amorphous SiO2 with 4.1 OH groups/nm², N atom (in C12H33HfN4; bonded to 2 C and Hf; one of 3 alike) of reacted Hf(NEtMe)4 (turned into C12H33HfN4 (with H from the slab, on O)), coverage 0.69 per nm² / HSE06 ΔSCF on r2SCAN+rVV10 geometries (remark: its lab check passed, but had no case like this; one small patch, and a learned potential made the glass; the surface is metastable, as it has a lower form; other products may be lower) / N 1s BE (vs. E_vac of the adsorbate-free surface, one-point calibration to experiment): 402.14 eV
(0001) surface of β-Si3N4 with NH2 and NH coverages of 6.0 and 6.0 nm⁻², N atom (in Cl4H5HfN3Ta; bonded to 2 H, Ta and Hf) of the adsorbed product of the step Hf-N-H* + TaCl5 → Hf-N-TaCl4* + HCl (earlier: HfCl4 binds at N-H and loses Cl as HCl, then NH3 replaces the grafted group's Cl with NH2, releasing HCl (three times)), coverage 0.67 per nm² / PBEsol ΔSCF on r2SCAN+rVV10 geometries (remark: its lab check passed, but had no case like this; the product may have lower forms) / N 1s BE (vs. E_vac of the adsorbate-free surface, one-point calibration to experiment): 401.73 eV / N 1s CLS relative to the substrate component: 1.18 eV